Computed values

formula	symmetry	system	method	remark	substitution energy [eV]
CsRbTe	P4/nmm	Se_Te defect, substitution level 1/8	LDA	doubtful: it includes the strain energy of another functional's geometry	-0.06
HfTa2Nb3N6	P-6m2	S substituting for N (next to 6 Nb), 1 in 24	MACE-MPA-0 (machine-learned potential)	-	2.83
hexagonal Sb₂Te	P3̄m1	Mn_Sb defect (site 3 of 3), substitution level 1/24	r²SCAN+rVV10	-	0.75
Nb₂AsP	C2	W_Nb defect (site 3 of 5), substitution level 1/16	LDA	doubtful: it includes the strain energy of another functional's geometry	1.28
pyrite-type SiN₂	-	Cr_Si defect, substitution level 1/16	PET-OMat-S (machine-learned potential)	-	1.94
W₃Cr	Fm3̄m	Ni_Cr defect, substitution level 1/8	rMS-RPBEl	doubtful: it includes the strain energy of another functional's geometry	0.68
CsBeCuS2	Cmme	Ga substituting for Be, 1 in 8	MS0	doubtful: it includes the strain energy of another functional's geometry	2.47
SrBi₂Al₂O₇	R32	Ge_Al defect, substitution level 1/8	r2SCAN	-	4.97
A15 Ti₃Pt	-	Ag_Pt defect, substitution level 1/8	r²SCAN+rVV10	-	2.80
Ti₃Ru₄Al	Pmmm	Fe_Ru defect (next to 4 Al and 4 Ti), substitution level 1/16	PBEsol	-	0.71
Sc₄Zr	C2/m	Hf_Sc defect, substitution level 1/24	r2SCAN	-	0.07
chalcopyrite magnesium germanium arsenide	-	Ru_Ge defect, substitution level 1/8	optB86b-vdW	doubtful: it includes the strain energy of another functional's geometry	1.32
potassium metatitanate	Cmcm	Hf_Ti defect, substitution level 1/6	PBEsol	doubtful: two programs disagree under PBEsol	-0.18
tetragonal barium peroxide	I4/mmm	Hf_Ba defect, substitution level 1/16	AM05	doubtful: it includes the strain energy of another functional's geometry	-1.35
chalcopyrite cadmium tin arsenide	I4̄2d	Te_As defect, substitution level 1/20	SevenNet-0 (machine-learned potential)	-	-0.28
NaYSSe	R3m	I substituting for Se, 1 in 7	HSE06	doubtful: it includes the strain energy of another functional's geometry	1.93